Simulation summary

Ag3Cs3AsP (space group No. 160) was studied in AM05, where its calculated band-gap energy equals 1.5 eV.
the (101) CrW4V5 surface (space group No. 123) (11.8-Å-thick slab) was studied in vdW-DF-cx, where its calculated band-gap energy equals 0.0 eV.
RaI3Br (space group No. 1) was studied in r2SCANh, where its calculated band-gap energy equals 2.5 eV.
the (100) MgBaO2 surface (space group No. 129) (7.8-Å-thick slab) was studied in HSE06, where its calculated band-gap energy equals 3.7 eV.